Within rev-vdW-DF2, IrMg6Pd2 (space group P-3m1) is found to have a DOS near E_F (about ±0.4 eV) of 0.338 states/eV per atom.

A neutral Zr vacancy in ZrRuAu2 (space group P4/mmm) (32-atom cell) was studied in r2SCAN (remark: doubtful), where its DOS near E_F (about ±0.4 eV) equals 0.565 states/eV per atom.

Within OFR2, AuC2Ti4Zn (space group P-6m2) is found to have a DOS near E_F (about ±0.4 eV) of 0.674 states/eV per atom.

A Pb-on-Al substitution (PbAl) (3-fold site) in Al3Ir (space group P63/mmc) (16.7% Pb) was studied in mTASK, where its DOS near E_F (about ±0.4 eV) equals 0.251 states/eV per atom.

A P-on-N substitution (PN) (site 6 of 7) in CMo6N7Nb2 (space group P3m1) (3.57% P) was studied in mBEEF (remark: doubtful: the cells may differ in a second way, such as a distortion that only some of them made, so their differences needn't come from the stated change), where its DOS near E_F (about ±0.4 eV) equals 0.298 states/eV per atom.

A Mo-on-Hf substitution (MoHf) in As2CrHf (space group P-3m1) (1 in 8) was studied in r2SCAN, where its DOS near E_F (about ±0.4 eV) equals 0.419 states/eV per atom, its spin polarization around the Fermi energy equals -0.44 %, its total magnetic moment per cell equals 0.253 μB and its maximum spin magnetic moment on a single atom equals 3.127 μB.

Within r2SCAN+SOC, a W-on-Ti substitution (WTi) (13-fold site) in FeIn2Ti6 (space group P-62m) (1 in 18) is found to have a DOS near E_F (about ±0.4 eV) of 1.033 states/eV per atom.

Within r2SCAN-L, a neutral Zn-on-Pd antisite (next to 4 Cu, 6 Pd and 4 Zn) in Pd3CuZn2 (space group P4/mmm) (24-atom cell) is found to have a DOS near E_F (about ±0.4 eV) of 0.331 states/eV per atom.

Within rev-vdW-DF2, a neutral Pd vacancy defect (VPd) (site 2 of 3) in Ca4Pd3Rh (space group P4/mmm) (32-atom cell) is found to have a DOS near E_F (about ±0.4 eV) of 0.405 states/eV per atom.

Within HSE06, neutral interstitial Pt (Pt_i) in Pt3S3Se7Sn2 (space group P3m1) (45-atom cell) (remark: doubtful: the cells may differ in a second way, such as a distortion that only some of them made, so their differences needn't come from the stated change) is found to have a DOS near E_F (about ±0.4 eV) of 0.112 states/eV per atom.

SnZr2 (space group Pnma) was studied in r2SCAN, where its DOS near E_F (about ±0.4 eV) equals 0.809 states/eV per atom.

Within HSE06, a neutral Te-on-Ga antisite in In2GaTe2Se (space group I4mm) (30-atom cell) is found to have a DOS near E_F (about ±0.4 eV) of 0.349 states/eV per atom.

Within HSE06, Pb substituting for Sn in alpha-SnO (space group P4/nmm) (1 in 16) is found to have a DOS near E_F (about ±0.4 eV) of 0.019 states/eV per atom.

A neutral Sn-on-Ti antisite (SnTi) (11-fold site) in GaSn2Ti6 (space group P31m) (27-atom cell) was studied in HSE06, where its DOS near E_F (about ±0.4 eV) equals 0.548 states/eV per atom.

Ru3Cu2Al5 (space group P2/m) was studied in LDA, where its DOS near E_F (about ±0.4 eV) equals 0.295 states/eV per atom.

Zr2Ti3C4N (space group Immm) was studied in PBEsol, where its DOS near E_F (about ±0.4 eV) equals 0.210 states/eV per atom and its ΔH_mix relative to Ti5C4N (Immm) and Zr5C4N (Immm) equals 63.12 meV per atom.

ordered Ta2Ge0.5Si0.5 (space group P4/mcc) was studied in HSE06, where its DOS near E_F (about ±0.4 eV) equals 0.446 states/eV per atom.

Within rVV10, TaTi5 (space group P2/m) is found to have a DOS near E_F (about ±0.4 eV) of 1.623 states/eV per atom.

Within HSE06+D3(BJ), S2Se4Sn2Ta (space group P3m1) is found to have a DOS near E_F (about ±0.4 eV) of 0.196 states/eV per atom.

Sr substituting for Ba in Ba2Au3SnSb4 (space group C222) (1 in 6) was studied in HSE06, where its DOS near E_F (about ±0.4 eV) equals 0.246 states/eV per atom.

HfN4TaZr2 (space group P3m1) was studied in PBEsol, where its DOS near E_F (about ±0.4 eV) equals 0.329 states/eV per atom.

Within HSE12s, PdSiSr (space group P213) is found to have a DOS near E_F (about ±0.4 eV) of 0.244 states/eV per atom.

Within r2SCAN, Sb2ScY (space group P-3m1) (remark: doubtful) is found to have a DOS near E_F (about ±0.4 eV) of 0.184 states/eV per atom.

AuGaZr4 (space group P4/mcc) was studied in r2SCAN, where its DOS near E_F (about ±0.4 eV) equals 1.095 states/eV per atom.